crystal & case & method & result \\
\hline
intermediate of the gas-phase reaction MoH2Cp2 + Si(OCH3)(OSiH3)3 → MoH(OSi(OSiH3)3)Cp2 + CH4 & singlet, whose only reacting bonds are the old Mo-H and the new C-H; second reactant: a molecular model of a methoxy group; surface modeled: silica & ωB97X-D3(BJ) & Mo-H distance (bond that the reaction breaks) 2.00 Å; Mo-H Mayer bond order (bond that the reaction breaks) 0.18; C-O distance (bond that the reaction breaks) 2.96 Å; C-O Mayer bond order (bond that the reaction breaks) 0.00; Mo-O distance (bond that the reaction forms) 3.63 Å; Mo-O Mayer bond order (bond that the reaction forms) 0.00 \\
gas-phase ligand exchange MoH2(EtCp)2 + AlCl3 → MoH(EtCp)2Cl + AlHCl2 & - & ωB97X-D3(BJ) & Mo-H distance (reacting bond in the first reactant) 1.67 Å; Mo-H Mayer bond order (reacting bond in the first reactant) 0.84; Hirshfeld charge on the Mo in the first reactant 0.35 e; Al-Cl distance (reacting bond in the second reactant) 2.07 Å; Al-Cl Mayer bond order (reacting bond in the second reactant) 1.27; Hirshfeld charge on the Al in the second reactant 0.54 e \\
the reactant complex of the gas-phase insertion MoHCp(CO)3 + SiH2 → Mo(SiH3)Cp(CO)3 & singlet & ωB97X-D3(BJ) & Mo-H distance (bond that the reaction breaks) 1.77 Å; Mo-H Mayer bond order (bond that the reaction breaks) 0.54; Mo-Si distance (bond that the reaction forms) 3.08 Å; Mo-Si Mayer bond order (bond that the reaction forms) 0.39; Si-H distance (bond that the reaction forms) 1.78 Å; Si-H Mayer bond order (bond that the reaction forms) 0.31 \\
the gas-phase abstraction MoH2(EtCp)2 + O → MoH(EtCp)2 + OH & - & ωB97X-D3(BJ) & Mo-H distance (reacting bond in the first reactant) 1.67 Å; Mo-H Mayer bond order (reacting bond in the first reactant) 0.84; Hirshfeld charge on the Mo in the first reactant 0.35 e \\